amorphous Hf₀.₆₇Si₀.₁₄Ba₀.₁₃Al₀.₀₆O₁.₈₄ by r2SCAN+rVV10 (remark: a learned potential made the glass) -> electronic contribution to the dielectric constant 3.69, εs 15.0
amorphous Ta₀.₉Si₀.₁O₂.₄₅ by r2SCAN+rVV10 (remark: a learned potential made the glass) -> electronic contribution to the dielectric constant 4.07, εs 17.3
amorphous Hf78W22 oxide by r2SCAN+rVV10 (remark: a learned potential made the glass) -> electronic contribution to the dielectric constant 4.19, εs 16.1
amorphous Al₀.₃₅Ti₀.₀₇Te₀.₅₈O₁.₈₂₅ by r2SCAN+rVV10 (remark: a learned potential made the glass) -> electronic contribution to the dielectric constant 3.89, εs 13.4
amorphous Zn42Sn27W18Si13 oxide by r2SCAN+rVV10 (remark: a learned potential made the glass) -> electronic contribution to the dielectric constant 3.73, εs 11.9
amorphous Hf₀.₇₉Ti₀.₂₁O₂ by r2SCAN+rVV10 (remark: a learned potential made the glass) -> electronic contribution to the dielectric constant 4.59, εs 21.2
amorphous La₀.₅₈Nb₀.₄₂O₁.₉₂ by r2SCAN+rVV10 (remark: a learned potential made the glass) -> electronic contribution to the dielectric constant 4.34, εs 25.1
amorphous Hf₀.₈₅Zr₀.₀₉Sc₀.₀₆OxNy (N/(N+O) = 0.5) by r2SCAN+rVV10 (remark: a learned potential made the glass) -> electronic contribution to the dielectric constant 6.21, εs 27.7
amorphous Hf33Al25La23Ti19 oxide by r2SCAN+rVV10 (remark: a learned potential made the glass) -> electronic contribution to the dielectric constant 4.06, εs 18.6
amorphous Ge₀.₈₄Pb₀.₁₆O₁.₈₄ by r2SCAN+rVV10 (remark: a learned potential made the glass) -> electronic contribution to the dielectric constant 3.13, εs 8.65
amorphous Si₀.₇₁P₀.₁₈Ca₀.₁₁O₁.₉₈ by r2SCAN+rVV10 (remark: a learned potential made the glass) -> electronic contribution to the dielectric constant 2.26, εs 5.00
amorphous Ga₀.₉₅In₀.₀₅O₁.₅ by r2SCAN+rVV10 (remark: a learned potential made the glass) -> electronic contribution to the dielectric constant 3.63, εs 11.9
amorphous Zn₀.₇₅Si₀.₁₇Sn₀.₀₈O₁.₂₅ by r2SCAN+rVV10 (remark: a learned potential made the glass) -> electronic contribution to the dielectric constant 3.62, εs 11.8
amorphous Ta52Ti21Ge20Nb7 oxide by r2SCAN+rVV10 (remark: a learned potential made the glass) -> electronic contribution to the dielectric constant 4.14, εs 18.4
amorphous As24Se68Te8 by r2SCAN+rVV10 (remark: a learned potential made the glass) -> electronic contribution to the dielectric constant 8.93, εs 14.4
amorphous Ti56Nb44 oxide by r2SCAN+rVV10 (remark: a learned potential made the glass) -> electronic contribution to the dielectric constant 4.99, εs 25.5
amorphous Sn₀.₈In₀.₁₂Si₀.₀₈O₁.₉₄ by r2SCAN+rVV10 (remark: a learned potential made the glass) -> electronic contribution to the dielectric constant 4.11, εs 14.4
amorphous Sn₀.₆₅Al₀.₂₆Mg₀.₀₉O₁.₇₈ by r2SCAN+rVV10 (remark: a learned potential made the glass) -> electronic contribution to the dielectric constant 3.91, εs 13.6
amorphous Si₀.₇₄Mg₀.₁₈La₀.₀₈OxNy (N/(N+O) = 0.27) by r2SCAN+rVV10 (remark: a learned potential made the glass) -> electronic contribution to the dielectric constant 2.98, εs 8.11
amorphous Sn₀.₆₈In₀.₂₁Al₀.₁₁O₁.₈₄ by r2SCAN+rVV10 (remark: a learned potential made the glass) -> electronic contribution to the dielectric constant 4.21, εs 14.8
amorphous Si₀.₆₁Al₀.₁₅Zr₀.₁₃B₀.₁₁OxNy (N/(N+O) = 0.45) by r2SCAN+rVV10 (remark: a learned potential made the glass) -> electronic contribution to the dielectric constant 3.48, εs 8.77
amorphous Al₀.₅₇Zn₀.₁₉Na₀.₁₄Si₀.₁O₁.₃₁₅ by r2SCAN+rVV10 (remark: a learned potential made the glass) -> electronic contribution to the dielectric constant 2.77, εs 8.30
amorphous As₄₁Ge₂₂S₃₇ by r2SCAN+rVV10 (remark: a learned potential made the glass) -> electronic contribution to the dielectric constant 8.69, εs 12.4
amorphous Hf46Zr34Mg12Sr8 oxynitride with 6% N by r2SCAN+rVV10 (remark: a learned potential made the glass) -> electronic contribution to the dielectric constant 4.49, εs 21.9